Simulation summary

Crystal & Symmetry & System & Functional & Remark & Result \\
\hline
4H-SiC & P63mc & (Al_Si + H_i) complex & DFT-HSE06 & - & binding energy of the complex ((Al_Si-H_i)^{×} formed from Al_Si′ + H_i^{•}, > 0 is attractive) 1.24 eV; binding energy of the complex ((Al_Si-H_i)′′ formed from Al_Si′ + H_i′, > 0 is attractive) -0.39 eV \\
GaCr2V (010) surface & Ama2 & half a plane of Ga termination above VCr & DFT-r2SCAN & - & isotropic part of the surface stress tensor (positive for tension) 1.4 N/m \\
Ruddlesden–Popper Ti2Sr3O7 (101) surface & I4/mmm & half a plane of Sr termination above O, Sr and O, from the bulk band edges & DFT-r2SCAN & - & electron affinity 1.95 eV \\
CdZnSi2As4 & I-4 & - & DFT-r2SCAN & - & cell volume per atom 22.7 Å^3/atom \\
wurtzite AlN & P63mc & (S_N + Zr_Al) complex & DFT-r2SCAN & - & (1+/2+) level relative to the valence band maximum 2.93 eV; (0/1+) level relative to the valence band maximum 3.81 eV; (1-/0) level relative to the valence band maximum 4.95 eV \\
Rb2S2 & P-62m & H_i defect, optimal growth conditions for forming the defect & r2SCAN+rVV10 with HSE06 band edges & - & formation energy at the VBM for charge state +1 0.61 eV; formation energy at the VBM for charge state 0 0.95 eV; formation energy at the VBM for charge state -1 2.28 eV \\
MnSrSb2 (001) surface & P4/nmm & half a plane of Sb termination above Sr & r2SCAN+rVV10 & - & μ_loc (topmost Mn atoms) 4.05 μ_B \\
Y5W2O12 & C2/m & - & r2SCAN+U & - & cell volume per atom 13.2 Å^3/atom \\
AlAuLa (101) surface & Pnma & La termination above LaAu & DFT-r2SCAN & - & work function 2.57 eV \\
SrBi2Ta2O9 & Aea2 & neutral O vacancy, site 8b at 0.25 0.25 0.8, O-rich & DFT-r2SCAN & Another defect let the crystal relax to a form that is 5 meV per atom lower, so the crystal is unstable at 0 K & unrelaxed defect formation energy 4.14 eV; total moment difference (final − initial) 0.0 μ_B \\
LiTlS & P4/nmm & interstitial Li & r2SCAN+rVV10 with HSE06 band edges & - & (0/1+) level relative to the valence band maximum 1.51 eV; (0/1+) level's depth below the conduction band minimum 0.00 eV \\
NixMg1−xPdF6 (x = 0.25) & R-3 & randomly substituted solid solution & DFT-HSE06 & - & calculated band gap 3.52 eV \\